HISS run on ZrIr2 in I41/amd finished: density of electronic states g(E) within roughly 0.4 eV on either side of the Fermi level = 0.409 states/eV per atom
PET-MAD-S 1.6 (machine-learned potential) run on Cs2NaScH6 in Fm-3m finished: formation enthalpy = -0.37 eV/atom
PET-OMat-S (machine-learned potential) run on SrAuAg2 in R3m finished: compression modulus = 42 GPa
r2SCAN run on SrPd2ZnAl(100) surface in I-4m2, 8.3 Å slab finished: E_surf = 1.05 J/m2
r2SCAN run on KTcO3(001) surface in P2_1/m, 6.5 Å slab finished: CBM depth below vacuum = 2.43 eV
LDA run on VGeSb, (100) surface slab, thickness ≈ 7 Å, indices referred to the ordered cell, Ta substituted for the outermost V finished: density of electronic states g(E) within roughly 0.2 eV on either side of the Fermi level = 0.823 states/eV per atom
PET-OMat-S (machine-learned potential) run on Pt2NiAgAl6 in P3m1 finished: G_Hill = 65.03 GPa, aggregate Young's modulus Y (VRH) = 166.7 GPa, elastic constant C11 = 207.5 GPa, elastic constant C12 = 90.61 GPa, elastic constant C13 = 76.00 GPa, elastic constant C33 = 245.0 GPa
HSE06 run on RaF2 in Fm-3m, (110) surface, 11.2 Å film finished: calculated band gap = 6.83 eV
OFR2 run on AuAg in P-3m1 finished: density of electronic states g(E) within roughly 0.2 eV on either side of the Fermi level = 0.284 states/eV per atom, mean magnitude of the group velocity on the Fermi surface = 12.81 10⁵ m/s
EAM (force field) run on PdCu3Au in Cm finished: compression modulus = 128 GPa
EV93 run on BaSrMgIn(110) surface in F-43m, 11.7 Å slab finished: density of electronic states g(E) within roughly 0.2 eV on either side of the Fermi level = 0.729 states/eV per atom
MACE-MPA-0+D3(BJ) (machine-learned potential) run on La2WN4 in Fddd, (010) surface, 13.3 Å film finished: E_surf = 1.40 J/m2